Simulation summary

## Au3 Sn4 (C2/m)
DFT (PBEsol) results
computed E_gap: 0.00 eV

## TiTa2W3N6 (P3m1)
HSE06 hybrid DFT results
computed E_gap: 0.00 eV

## Co2 Fe1 Mn1 Ni8 (Fmm2)
HSE06 hybrid DFT results
remark: doubtful: the cell isn't fully relaxed
computed E_gap: 0.00 eV

## Al1 Nb1 Pt1 (F-43m)
HSE06 hybrid DFT results
remark: doubtful
computed E_gap: 0.69 eV

## orthorhombic BeSiN2 (Pna21), +0.8% biaxial strain in the (001) plane
r2SCAN meta-GGA results
computed E_gap: 5.81 eV

## Pt2CdCu (P4mm)
DFT-LDA results
computed E_gap: 0.00 eV

## Al1 H1 Na1 Sb1 (P6_3mc), on the lattice of NaAlAsH
DD-PBE0 results
computed E_gap: 1.68 eV

## Ba1 Bi2 S4 (R-3m)
B3LYP results
computed E_gap: 2.14 eV

## Co1 Ni1 S2 (P-4m2), +1.5% uniaxial strain along [100]
HSE06 hybrid DFT results
remark: doubtful: the cells may be in different spin or electronic states, so their differences needn't come from the stated change
computed E_gap: 0.41 eV

## Co1 Ge1 Ir1 Mn1 (F-43m), at 6 GPa
DFT-LDA results
computed E_gap: 0.00 eV

## In5Sb3S3 (Pmm2), on the lattice of In5Sb3Se3
HSE06 hybrid DFT results
computed E_gap: 0.33 eV

## O5 Se1 Ti6 (P-62m), -2% biaxial strain in the (10-10) plane
HSE06 hybrid DFT results
computed E_gap: 0.00 eV

## Al2 Cu2 S3 Se1 (C2)
HSE06 hybrid DFT results
computed E_gap: 2.86 eV

## SiGe (P21), -1% uniaxial strain along [100]
DD-r²SCANH results
computed E_gap: 1.29 eV
observed: Si0.5Ge0.5 (alloy, amorphous): optical gap 1.43 eV (film, hydrogenated a-Si,Ge:H, about 50 at.% Ge, magnetron sputtered, Tauc plot)

## Ni3 Pb1 (Pm-3m), on the lattice of Pt3Pb
revTPSS results
computed E_gap: 0.00 eV

## B1 Li1 Mg1 N2 (I-4m2)
DD-RSH-CAM results
computed E_gap: 5.39 eV